Simulation summary

otherwise clean 2×2-reconstructed GaAs(111)A, reaction AsH2C(CH3)3(g) + Cl* → AsHC(CH3)3* + HCl(g) (exchange with a surface group; the molecule's H atom bonds to the surface group's Cl atom, and the rest of the molecule stays on the surface) at a surface Ga atom, H bonded to a neighbouring As, A = 1.66 nm² per cell; r²SCAN+rVV10; qB(reacting Ga, TS): 0.72 e; qB(reacting Cl, TS): -0.41 e; qB(reacting As, TS): 0.17 e; qB(reacting H, TS): 0.29 e
(-111) surface of monoclinic HfO₂, hydroxylated with 2.3 terminal and 2.3 bridging OH per nm², reaction O-GaMe2* + H2O → O-GaMe(OH)* + CH4 (co-reactant's ligand exchange; following O-H* + GaMe3 → O-GaMe2* + CH4; the grafted Ga is bonded to one O and one OH of the surface), simulation box cross-sectional area: 1.31 nm2; r²SCAN+rVV10 (remark: charges from the smooth valence density); net charge on the reacting Ga atom from Bader analysis of the transition state: 1.60 e; net charge on the reacting C atom from Bader analysis of the transition state: -0.51 e; net charge on the reacting O atom from Bader analysis of the transition state: -1.25 e; net charge on the reacting H atom from Bader analysis of the transition state: 0.41 e
α-Al₂O₃(0001) bearing 15.3 bridging OH per nm² (hydroxylated), reaction O-GaMe2* + H2O → O-GaMe(OH)* + CH4 (co-reactant's ligand exchange; following O-H* + GaMe3 → O-GaMe2* + CH4; the grafted Ga is bonded to one O and one OH of the surface), simulation box cross-sectional area: 1.37 nm2; r²SCAN+rVV10 (remark: charges from the smooth valence density); net charge on the reacting Ga atom from Bader analysis of the transition state: 1.62 e; net charge on the reacting C atom from Bader analysis of the transition state: -0.40 e; net charge on the reacting O atom from Bader analysis of the transition state: -1.29 e; net charge on the reacting H atom from Bader analysis of the transition state: 0.44 e